Within PBE0-D3(BJ), gaseous AsMe2(NiPr2) is found to have a μ of 0.94 D, a HOMO eigenvalue of -5.83 eV, a computed HOMO/LUMO gap, ΔE_H-L of 5.63 eV, a ZPE of 705.9 kJ/mol, a standard molar entropy at 298 K of 500 J/(mol K) and a harmonic vibrational frequency of the most intense IR band of 3119 cm⁻¹.
Within ωB97M-V without VV10//ωB97X-D3(BJ), gaseous RuF2(CO) (name: carbonyldifluororuthenium) is found to have a molecular dipole moment of 0.20 D.
gaseous SnH2(CO) was studied in PBE0-D3(BJ), where its μ equals 0.92 D, its HOMO eigenvalue equals -6.57 eV, its computed HOMO/LUMO gap, ΔE_H-L equals 4.76 eV, its ZPE equals 48.2 kJ/mol, its standard molar entropy at 298 K equals 306 J/(mol K) and its harmonic vibrational frequency of the most intense IR band equals 1719 cm⁻¹.
Within PBE0-D3(BJ), gaseous SbCl2(NH2) is found to have a μ of 2.68 D, a HOMO eigenvalue of -8.15 eV, a computed HOMO/LUMO gap, ΔE_H-L of 6.43 eV, a ZPE of 72.5 kJ/mol, a standard molar entropy at 298 K of 355 J/(mol K) and a harmonic vibrational frequency of the most intense IR band of 520 cm⁻¹.
Within scalar-relativistic r2SCAN, an isolated pair of neutral Cu and Cs atoms (lowest electronic state found, positive if the Cs end is positive) is found to have an electric dipole moment μ(r = 0.3 Å) of -1.50 D, an electric dipole moment μ(r = 0.35 Å) of -0.85 D, an electric dipole moment μ(r = 0.45 Å) of -0.18 D, an electric dipole moment μ(r = 0.5 Å) of -0.36 D, an electric dipole moment μ(r = 0.6 Å) of -2.57 D and an electric dipole moment μ(r = 0.7 Å) of 1.47 D.
gaseous Al(OtBu)3(C2H7N) (C2H7N has SMILES CNC) (from the crystal with space group P21/c, 4 formula units per primitive cell, hypothetical packing copied from the Ga analogue, an ordered model of a disordered crystal) was studied in rev-vdW-DF2, where its molecular dipole moment equals 3.64 D, its mean Al–O bond distance equals 1.730 angstrom and its mean Al–N bond distance equals 2.018 angstrom.
Within scalar-relativistic r2SCAN, a pair of neutral N and Zn atoms in vacuum (lowest state found, a positive value means Zn is the positive end of the dipole) is found to have an electric dipole moment μ(r = 0.4 Å) of -0.19 D, an electric dipole moment μ(r = 0.45 Å) of -1.24 D, an electric dipole moment μ(r = 0.5 Å) of -1.57 D, an electric dipole moment μ(r = 0.6 Å) of -1.75 D, an electric dipole moment μ(r = 0.7 Å) of 0.39 D and an electric dipole moment μ(r = 0.8 Å) of 0.67 D.
gaseous MoO2(OSiH2OSiH2OH)Br was studied in ωB97X-D3(BJ), where its molecular dipole moment equals 3.94 D.
gaseous Ni(dmap)2 (dmap: 1-dimethylamino-2-propoxide) was studied in PBE0-D3(BJ) (remark: a ground state's spin is unsure), where its permanent dipole moment equals 0.37 D, its energy of the highest occupied molecular orbital (HOMO) equals -5.26 eV, its computed energy gap between the HOMO and LUMO equals 5.01 eV, its zero-point energy equals 911.9 kJ/mol and its standard molar entropy at 298 K equals 545 J/(mol K).
Within ωB97M-V without VV10//ωB97X-D3(BJ), gaseous WO(NMe2)2 (name: bis(dimethylamido)oxotungsten) is found to have a molecular dipole moment of 4.06 D.
Within scalar-relativistic r2SCAN, a pair of neutral Pd and Ag atoms in vacuum (lowest state found, a positive value means Ag is the positive end of the dipole) is found to have an electric dipole moment μ(r = 2.4 Å) of 0.15 D.
Within scalar-relativistic r2SCAN, a pair of neutral Sb and La atoms in vacuum (lowest state found, a positive value means La is the positive end of the dipole) is found to have an electric dipole moment μ(r = 1.4 Å) of 5.16 D, an electric dipole moment μ(r = 1.5 Å) of 3.89 D, an electric dipole moment μ(r = 1.6 Å) of 1.89 D, an electric dipole moment μ(r = 1.8 Å) of 3.08 D, an electric dipole moment μ(r = 2 Å) of 2.16 D and an electric dipole moment μ(r = 2.2 Å) of 5.44 D.
Within ωB97M-V without VV10//ωB97X-D3(BJ), gaseous SiFI2 (name: fluorodiiodosilyl radical) is found to have a molecular dipole moment of 0.81 D.
gaseous LiBr (name: lithium bromide) was studied in ωB97M-V without VV10//ωB97X-D3(BJ), where its molecular dipole moment equals 7.16 D.
Within ωB97M-V without VV10//ωB97X-D3(BJ), gaseous Sn(NHMe)(NEtMe) (name: (ethylmethylamido)(methylamido)tin) is found to have a molecular dipole moment of 0.55 D.
Within scalar-relativistic r2SCAN, a pair of neutral Ar and Cd atoms in vacuum (lowest state found, a positive value means Cd is the positive end of the dipole) is found to have an electric dipole moment μ(r = 3.5 Å) of -0.36 D.
Within PBE0-D3(BJ), gaseous WOF4(NH3) is found to have a μ of 5.00 D, a HOMO eigenvalue of -10.16 eV, a computed HOMO/LUMO gap, ΔE_H-L of 7.06 eV, a ZPE of 135.4 kJ/mol, a standard molar entropy at 298 K of 390 J/(mol K) and a harmonic vibrational frequency of the most intense IR band of 675 cm⁻¹.
gaseous Mo(C5H15N2Si)(NtBu)2Br (C5H15N2Si has SMILES CN(C)[N-][Si](C)(C)C) (from the crystal with space group P21/c, 4 formula units per primitive cell, hypothetical packing copied from the W analogue, an ordered model of a disordered crystal) was studied in rev-vdW-DF2, where its molecular dipole moment equals 4.04 D, its mean Mo–Br bond distance equals 2.514 angstrom and its mean Mo–N bond distance equals 1.942 angstrom.
Within rev-vdW-DF2, gaseous Ru(C7H7O)(C5H5) (C7H7O has SMILES CC([O-])=C1C=CC=C1) (from the crystal with space group P21/c, 4 formula units per primitive cell) is found to have a molecular dipole moment of 3.69 D and a mean Ru–C bond distance of 2.184 angstrom.
Within ωB97M-V without VV10//ωB97X-D3(BJ), gaseous LuF2 (name: lutetium difluoride) is found to have a molecular dipole moment of 2.85 D.
Within scalar-relativistic r2SCAN, a pair of neutral Si and P atoms in vacuum (lowest state found, a positive value means P is the positive end of the dipole) is found to have an electric dipole moment μ(r = 0.4 Å) of 0.11 D, an electric dipole moment μ(r = 0.45 Å) of -0.40 D, an electric dipole moment μ(r = 0.5 Å) of -0.14 D, an electric dipole moment μ(r = 0.6 Å) of -0.13 D, an electric dipole moment μ(r = 0.7 Å) of -0.08 D and an electric dipole moment μ(r = 0.8 Å) of 0.00 D.
a pair of neutral C and Ir atoms in vacuum (lowest state found, a positive value means Ir is the positive end of the dipole) was studied in scalar-relativistic r2SCAN, where its electric dipole moment μ(r = 0.5 Å) equals -1.40 D, its electric dipole moment μ(r = 0.6 Å) equals -0.98 D, its electric dipole moment μ(r = 0.7 Å) equals -2.72 D, its electric dipole moment μ(r = 0.8 Å) equals -1.77 D, its electric dipole moment μ(r = 0.9 Å) equals -1.21 D and its electric dipole moment μ(r = 1 Å) equals -0.56 D.
gaseous SiH(NiPr2) (name: (diisopropylamido)hydridosilicon) was studied in ωB97M-V without VV10//ωB97X-D3(BJ), where its molecular dipole moment equals 2.22 D.
gaseous PMe2(OtBu) (name: (tert-butoxy)dimethylphosphine) was studied in ωB97M-V without VV10//ωB97X-D3(BJ), where its molecular dipole moment equals 0.33 D.
Within ωB97M-V without VV10//ωB97X-D3(BJ), gaseous TiCl4(NCMe) (name: (acetonitrile)tetrachlorotitanium) is found to have a molecular dipole moment of 8.17 D.
Within ωB97M-V without VV10//ωB97X-D3(BJ), gaseous GeCl2(OEt) (name: dichloro(ethoxo)germanium) is found to have a molecular dipole moment of 2.63 D.
Within ωB97M-V without VV10//ωB97X-D3(BJ), gaseous MnO2 (name: manganese dioxide) is found to have a molecular dipole moment of 2.99 D.
Within scalar-relativistic r2SCAN, a pair of neutral Br and Sb atoms in vacuum (lowest state found, a positive value means Sb is the positive end of the dipole) is found to have an electric dipole moment μ(r = 2.2 Å) of 0.22 D and an electric dipole moment μ(r = 2.4 Å) of 1.23 D.
Within PBE0-D3(BJ), gaseous SiMe3(NC4H8) (NC4H8: pyrrolidino) is found to have a μ of 0.27 D, a HOMO eigenvalue of -6.04 eV, a computed HOMO/LUMO gap, ΔE_H-L of 5.79 eV, a ZPE of 604.6 kJ/mol, a standard molar entropy at 298 K of 454 J/(mol K) and a harmonic vibrational frequency of the most intense IR band of 2939 cm⁻¹.
gaseous RuI3 (name: ruthenium triiodide) was studied in ωB97M-V without VV10//ωB97X-D3(BJ), where its molecular dipole moment equals 0.24 D.
Within ωB97M-V without VV10//ωB97X-D3(BJ), gaseous GeCl3(StBu) (name: (tert-butanethiolato)trichlorogermane) is found to have a molecular dipole moment of 3.45 D.
gaseous Mo(iPr-amd)(C5Me5)(NtBu) (from the crystal with space group P212121, 4 formula units per primitive cell) was studied in rev-vdW-DF2, where its molecular dipole moment equals 2.00 D, its mean Mo–N bond distance equals 2.027 angstrom and its mean Mo–C bond distance equals 2.360 angstrom.